Simulation summary

Cu3Ge surface alloy on Cu(111), confined to the top layer by r2SCAN+rVV10 (remark: the added element's arrangement is assumed) -> E_vac − EF 4.84 eV
Ru3Ta surface alloy on Ru(0001), confined to the top layer by r2SCAN+rVV10 (remark: the added element's arrangement is assumed) -> E_vac − EF 5.10 eV